Computed values

With LDA, we obtain for monoclinic Y6ScInN8 in C2/m (+2.4% uniaxial strain parallel to [001]) a longest center-to-vertex distance in the N coordination polyhedron of 2.480 Å and a strain averaged over the two transverse directions of -0.523 %.
Calculations on orthorhombic Sc3Al2N5 in Immm (ε_biax = +0.5% in the (001) plane) with GGA-PBEsol yield a longest center-to-vertex distance in the N coordination polyhedron of 2.246 Å and an out-of-plane strain ε⊥ for the (001) orientation of -0.211 %.
With GGA-PBEsol, we obtain for orthorhombic Sc4InN5 in Immm a longest center-to-vertex distance in the N coordination polyhedron of 2.321 Å.
With GGA-PBEsol, we obtain for monoclinic WMoN3F3 in Cm (ε_biax = -2.4% in the (100) plane) a longest center-to-vertex distance in the N coordination polyhedron of 1.849 Å and an out-of-plane strain ε⊥ for the (100) orientation of 0.620 %.
Calculations on orthorhombic InAl2N3 in Cmc2_1 (ε_biax = +1% in the (001) plane) with r²SCAN yield a longest center-to-vertex distance in the N coordination polyhedron of 1.905 Å and an out-of-plane strain ε⊥ for the (001) orientation of -0.621 %.
With r2SCAN+rVV10, we obtain for orthorhombic AlB3N4 in Imm2 (P = 4 GPa) a longest center-to-vertex distance in the N coordination polyhedron of 1.561 Å and a volumetric strain of -7.904 %.
Calculations on monoclinic InBN2 in Cm (+1% uniaxial strain parallel to [010]) with r²SCAN yield a longest center-to-vertex distance in the N coordination polyhedron of 1.547 Å and a strain averaged over the two transverse directions of -0.201 %.
Calculations on orthorhombic TaNb2N3 in Amm2 (+4.5% uniaxial strain parallel to [010]) with GGA-PBEsol yield a longest center-to-vertex distance in the N coordination polyhedron of 2.253 Å and a strain averaged over the two transverse directions of -0.979 %.
With GGA-PBE, we obtain for orthorhombic WMoN2 in Pmm2 a longest center-to-vertex distance in the N coordination polyhedron of 2.237 Å.
Calculations on monoclinic B2NP in Cm (+2.4% uniaxial strain parallel to [001]) with PBE+D3(BJ) yield a longest center-to-vertex distance in the N coordination polyhedron of 1.555 Å and a strain averaged over the two transverse directions of -0.577 %.
Calculations on orthorhombic ZrNbW2N4 in Pmm2 (ε_biax = -0.5% in the (001) plane) with r²SCAN yield a longest center-to-vertex distance in the N coordination polyhedron of 2.283 Å and an out-of-plane strain ε⊥ for the (001) orientation of 0.342 %.
Calculations on orthorhombic Hf3ZrN4 in Cmmm (ε_biax = -0.75% in the (001) plane) with GGA-PBEsol yield a longest center-to-vertex distance in the N coordination polyhedron of 2.280 Å and an out-of-plane strain ε⊥ for the (001) orientation of 0.554 %.
With GGA-PBE, we obtain for monoclinic Al2B3N5 in Cm (ε_biax = -4.5% in the (001) plane) a longest center-to-vertex distance in the N coordination polyhedron of 1.487 Å and an out-of-plane strain ε⊥ for the (001) orientation of 1.223 %.
Calculations on TaNbN2 in Amm2 (-1% uniaxial strain along [100]) with r²SCAN yield a longest center-to-vertex distance in the N coordination polyhedron of 2.226 Å and a strain averaged over the two transverse directions of 0.195 %.
With GGA-PBE, we obtain for Sc5In3N8 in Pmm2 a longest center-to-vertex distance in the N coordination polyhedron of 2.353 Å.
With r²SCAN, we obtain for monoclinic GeSn2N4 in P2_1/m (+1.5% uniaxial strain parallel to [001]) a longest center-to-vertex distance in the N coordination polyhedron of 2.065 Å and a strain averaged over the two transverse directions of -0.520 %.